cubic LaRh$_{4}$Hg in F-43m | PBEsol+SOC | electronic density of states near the Fermi level (within about 0.4 eV): 1.326 states/eV per atom
rhombohedral NbMo$_{6}$ (0001) surface in R-3m, 12.7 Å thick film | SCAN+rVV10 | electronic density of states near the Fermi level (within about 0.2 eV): 0.882 states/eV per atom
Sc6Bi3TeS2 in C2/m | PET-MAD-S 1.6 (machine-learned potential) | arithmetic mean of the Voigt and Reuss shear moduli: 40.53 GPa | Hill Young's modulus E$_{H}$: 101.5 GPa | frequency of the highest optical mode at Γ in the computed cell: 268.4 cm^-1 | energy relative to the composition-weighted average of Sc$_{2}$BiTe and Sc$_{2}$BiS in their R-3m forms: 18.58 meV atom⁻¹ | ν$_{H}$: 0.252 | longitudinal wave speed c$_{L}$ in a polycrystal: 4.339 km s⁻¹
Bi$_{2}$Se$_{2}$Te, S substituting for Se (3-fold site) in a sheet, 12.5% S doping | sX-LDA (remark: doubtful) | electron affinity χ: 4.76 eV
monoclinic FePtNi (001) surface in C2, 10.6 Å thick film | r²SCAN | electronic density of states near the Fermi level (within about 0.2 eV): 0.712 states/eV per atom | spin polarisation near the Fermi level: -62.44 % | highest spin magnetic moment among all atomic sites: 3.389 μB
tetragonal InN in P4$_{2}$/mnm | HSE | calculated E$_{g}$: 0.82 eV; vs lab value: InN (P63mc): band gap 0.7 eV (300 K, direct)
monoclinic InGaS$_{2}$ (010) surface in P2$_{1}$/m, 9.2 Å thick film | vdW-DF3-opt1 (remark: doubtful: it includes the strain energy of another functional's geometry) | surface energy per unit area: 0.36 J m-2
Sc5HfCu4 in P4/mmm, Ta substituting for Hf, 1 in 4 | r²SCAN | electronic density of states near the Fermi level (within about 0.4 eV): 0.819 states/eV per atom